First-principles data

1. hydroxyl-terminated α-Al<sub>2</sub>O<sub>3</sub>(0001) at a bridging OH coverage of 15.3 nm⁻², surface O atom (bonded to 2 Al, and to Hf of the adsorbate; level with the adsorbate-free surface's top heavy atom; one of 2 alike) beside the adsorbed product of the step O-H* + O-Hf(OH)3* → (O)2Hf(OH)2* + H2O (earlier: HfCl4 binds at O-H and loses Cl as HCl, then H2O replaces the grafted group's Cl with OH, releasing HCl (three times)), at a coverage of 0.73/nm²: PBEsol ΔSCF on r2SCAN+rVV10 geometries (remark: its lab check passed, but had no case like this; the product may have lower forms) binding energy E<sub>b</sub> of the oxygen 1s level with respect to the vacuum level of the surface without adsorbates (calibrated to one measured line) 534.21 eV, binding energy offset of the oxygen 1s photoemission peak from the substrate's own peak -0.13 eV
2. hydroxylated anatase TiO<sub>2</sub> (001) facet with 4.7 singly coordinated OH groups per nm², surface O atom (bonded to H and Ti, and to Mo of the adsorbate; 0.4 Å above the adsorbate-free surface's top heavy atom) beside the adsorbed product of the step O-H* + MoO2Cl2 → O-MoO2Cl* + HCl, at a coverage of 0.78/nm²: PBEsol ΔSCF on r2SCAN+rVV10 geometries (remark: its lab check passed, but had no case like this; the real surface's full reconstruction is left out; the product may have lower forms) binding energy E<sub>b</sub> of the oxygen 1s level with respect to the vacuum level of the surface without adsorbates (calibrated to one measured line) 537.48 eV, binding energy offset of the oxygen 1s photoemission peak from the substrate's own peak 1.79 eV
3. pristine AlN(10-10), O atom (in C6O5W; bonded to C, and to Al of the surface; O-C 1.28 Å, O-surface Al 1.90 Å) of reacted W(CO)6 (split into C6O5W (on Al and N) and O (on Al)), at a coverage of 1.08/nm²: r2SCAN ΔSCF on r2SCAN+rVV10 geometries (remark: its lab check passed, but had no case like this; other products may be lower) binding energy E<sub>b</sub> of the oxygen 1s level with respect to the vacuum level of the surface without adsorbates (calibrated to one measured line) 536.91 eV
4. hydroxyl-terminated bixbyite In<sub>2</sub>O<sub>3</sub>(111) with 3.4 bridging OH groups per square nanometer, surface O atom (bonded to H and In, and to Hf of the adsorbate; 0.5 Å above the adsorbate-free surface's top heavy atom) beside reacted Hf(NEtMe)4 (turned into C12H33HfN4 (with H from the slab, on O)), at a coverage of 0.56/nm²: r2SCAN ΔSCF on r2SCAN+rVV10 geometries (remark: its lab check passed, but had no case like this; other products may be lower) binding energy E<sub>b</sub> of the oxygen 1s level with respect to the vacuum level of the surface without adsorbates (calibrated to one measured line) 535.88 eV, binding energy offset of the oxygen 1s photoemission peak from the substrate's own peak 2.01 eV, O 1s XPS shift due to initial-state effects, measured from the substrate's own peak 0.94 eV, screening component of the substrate-referenced oxygen 1s binding-energy shift 1.07 eV
5. clean (0001) surface of ruthenium, O atom (bonded to C and Ru; O-C 1.27 Å, O-Ru 2.05 Å) of intact adsorbed Ru(acac)3, at a coverage of 0.63/nm²: PBEsol ΔSCF on r2SCAN+rVV10 geometries (remark: its lab check passed, but had no case like this; partly dissociated, with a bond stretched by over 18%; a charge-transfer final state, so the main line may lie higher) O 1s binding energy (referenced to the Fermi level, calibrated to one measured line) 531.48 eV
6. pristine monoclinic HfO<sub>2</sub>(001), surface O atom (bonded to Hf, and to Si of the adsorbate; 0.8 Å above the adsorbate-free surface's top heavy atom) beside reacted Si2Cl6 (split into Cl4Si2 (on O) and 2 × Cl (on Hf)), at a coverage of 0.95/nm²: PBEsol ΔSCF on r2SCAN+rVV10 geometries (remark: its lab check passed, but had no case like this; the surface is metastable, as it has a lower form; other products may be lower) binding energy E<sub>b</sub> of the oxygen 1s level with respect to the vacuum level of the surface without adsorbates (calibrated to one measured line) 536.24 eV, binding energy offset of the oxygen 1s photoemission peak from the substrate's own peak 0.06 eV
7. α-cristobalite SiO<sub>2</sub>(101) with OSiMe3 and OH coverages of 2.4 and 2.4 nm⁻², O atom (in a molecule with no bond to the surface; bonded to H and S; donating an H bond to O) of intact adsorbed MeSO3H, at a coverage of 0.61/nm²: HSE06 ΔSCF on r2SCAN+rVV10 geometries (remark: its lab check passed, but had no case like this; one of several forms of this termination) binding energy E<sub>b</sub> of the oxygen 1s level with respect to the vacuum level of the surface without adsorbates (calibrated to one measured line) 538.51 eV, binding energy offset of the oxygen 1s photoemission peak from the substrate's own peak 1.28 eV
8. Ir(111) slab with a p(2×2) array of O adatoms in threefold fcc positions (¼ monolayer), surface O atom (bonded to 3 Ir, and to Ge of the adsorbate; 0.1 Å above the adsorbate-free surface's top heavy atom) beside intact adsorbed GeCl4, at a coverage of 0.98/nm²: PBEsol ΔSCF on r2SCAN+rVV10 geometries (remark: its lab check passed, but had no case like this; at best metastable, as a reacted form is lower) O 1s binding energy (referenced to the Fermi level, calibrated to one measured line) 530.95 eV
9. hydroxylated monoclinic ZrO2(-111), with 4.5 bridging OH per nm², surface O atom (bonded to 2 Zr; accepting an H bond from N; 0.4 Å below the adsorbate-free surface's top heavy atom) beside reacted Ta(NMe2)5 (turned into C10H31N5Ta (with H from the slab, on O)), coverage 0.75 per nm²: r2SCAN ΔSCF on r2SCAN+rVV10 geometries (remark: its lab check passed, but had no case like this; other products may be lower) binding energy E<sub>b</sub> of the oxygen 1s level with respect to the vacuum level of the surface without adsorbates (calibrated to one measured line) 533.62 eV, binding energy offset of the oxygen 1s photoemission peak from the substrate's own peak -1.04 eV, O 1s XPS shift due to initial-state effects, measured from the substrate's own peak -0.92 eV, screening component of the substrate-referenced oxygen 1s binding-energy shift -0.12 eV
10. Cl-terminated Si<sub>0.5</sub>Ge<sub>0.5</sub>(100)-(2×1) (one Cl per dimer atom), O atom (in O3Ru; bonded to Ru, and to Si of the surface) of reacted RuO4 (split into O2Ru (on Ge and Si), O (on Ge and Si) and O (on Si)), at a coverage of 0.82/nm²: r2SCAN ΔSCF on r2SCAN+rVV10 geometries (remark: its lab check passed, but had no case like this; one random arrangement of the alloy; other products may be lower) binding energy E<sub>b</sub> of the oxygen 1s level with respect to the vacuum level of the surface without adsorbates (calibrated to one measured line) 536.19 eV
11. hydroxylated (0001) slab of hexagonal La<sub>2</sub>O<sub>3</sub> (OH coverage: 10.0 nm⁻²), O atom (in C5H7O2; bonded to C, and to 2 La of the surface) of reacted acetylacetone (enol) (split into C5H7O2 (on La) and H (on O)), at a coverage of 0.83/nm²: HSE06 ΔSCF on r2SCAN+rVV10 geometries (remark: its lab check passed, but had no case like this; one of several forms of this termination; the surface is metastable, as it has a lower form; other products may be lower; a little less sure, as it converged slowly) binding energy E<sub>b</sub> of the oxygen 1s level with respect to the vacuum level of the surface without adsorbates (calibrated to one measured line) 535.27 eV
12. pristine In<sub>0.5</sub>Ga<sub>0.5</sub>As(110), O atom (bonded to O, and to As of the surface) of intact adsorbed O3, at a coverage of 0.69/nm²: PBEsol ΔSCF on r2SCAN+rVV10 geometries (remark: its lab check passed, but had no case like this; the alloy is an ordered stand-in; at best metastable, as a reacted form is lower; less sure, as electrons probably drifted into a level that the hole pulls down) binding energy E<sub>b</sub> of the oxygen 1s level with respect to the vacuum level of the surface without adsorbates (calibrated to one measured line) 536.66 eV
13. GaAs(110) with 1 ML of OH on Ga and 1 ML of H on As (1 ML = one per top-layer atom of that element), surface O atom (bonded to H and Ga, and to Al of the adsorbate; level with the adsorbate-free surface's top heavy atom) beside the adsorbed product of the step O-H* + AlMe3 → O-AlMe2* + CH4, at a coverage of 0.74/nm²: r2SCAN ΔSCF on r2SCAN+rVV10 geometries (remark: its lab check passed, but had no case like this; the surface is metastable, as it has a lower form; the product may have lower forms) binding energy E<sub>b</sub> of the oxygen 1s level with respect to the vacuum level of the surface without adsorbates (calibrated to one measured line) 537.09 eV
14. clean (110) surface of molybdenum, O atom (bonded to C, and to Mo of the surface) of intact adsorbed Cr(CO)6, at a coverage of 0.89/nm²: r2SCAN ΔSCF on r2SCAN+rVV10 geometries (remark: its lab check passed, but had no case like this) O 1s binding energy (referenced to the Fermi level, calibrated to one measured line) 530.53 eV
15. pristine Cu<sub>2</sub>O(111), surface O atom (bonded to H and 3 Cu; 0.3 Å below the adsorbate-free surface's top heavy atom) beside reacted hexafluoroacetylacetone (enol) (split into C5HF6O2 (on Cu) and H (on O)), at a coverage of 0.81/nm²: HSE06 ΔSCF on r2SCAN+rVV10 geometries (remark: its lab check passed, but had no case like this; another termination may be more stable; the surface is metastable, as it has a lower form; includes a rearrangement of the slab; other products may be lower) binding energy E<sub>b</sub> of the oxygen 1s level with respect to the vacuum level of the surface without adsorbates (calibrated to one measured line) 537.83 eV, binding energy offset of the oxygen 1s photoemission peak from the substrate's own peak 2.16 eV
16. clean Si(111)(2×2), adatom–rest-atom model, O atom (bonded to C, and to Si of the surface) of intact adsorbed acetic acid, at a coverage of 0.65/nm²: r2SCAN ΔSCF on r2SCAN+rVV10 geometries (remark: the real surface's full reconstruction is left out; at best metastable, as a reacted form is lower; a bond of the surface opens) binding energy E<sub>b</sub> of the oxygen 1s level with respect to the vacuum level of the surface without adsorbates (calibrated to one measured line) 536.16 eV